Task: estimate the transition-state theory on r2SCAN+rVV10 result for MoO2Cl2 adsorbed on a full inhibitor layer of (dimethylamino)trimethylsilane (bound by SiMe3(NMe2) + H* → SiC3H9* + C2H7N; 3.1 per nm²), less one molecule per cell, on surface-hydroxylated (1̄11)-oriented monoclinic HfO₂ carrying 2.3 terminally bound and 2.3 bridged OH per nm² (slab cell with a surface area of 1.31 nm²) (remark: not checked against measurements; the reference layer relaxed to a lower form; with estimated vibrations).
Answer: Arrhenius desorption activation energy of the intact molecule at 400 °C 1.93 eV, log10 of the pre-exponential factor for molecular desorption in s⁻¹ at 400 °C 17.1, log10 k_des (k_des in s⁻¹) for desorption of the intact molecule at 250 °C -1.6, log10 k_des (k_des in s⁻¹) for desorption of the intact molecule at 400 °C 2.6 and log10 k_des (k_des in s⁻¹) for desorption of the intact molecule at 550 °C 5.2